Computed values

| Crystal | Case | Method | Remark | ΔEB(Hf 4f7/2) relative to the substrate line [eV] | Initial-state Hf 4f7/2 chemical shift referenced to the substrate signal [eV] | Hf 4f7/2 core-level shift from the substrate line (final-state part only) [eV] |
|---|---|---|---|---|---|---|
| amino-functionalized (001) facet of monoclinic-phase HfO₂, carrying 3.8 NH₂ bridges and 3.8 OH bridges per nm² | surface Hf atom (bonded to 6 O and N; 1.6 Å below the surface's top heavy atom; one of 4 alike) | r2SCAN ΔSCF on r2SCAN+rVV10 geometries | its lab check passed, but had no case like this; the surface is metastable, as it has a lower form; less sure for a transition metal in a compound | 0.01 | -0.13 | 0.14 |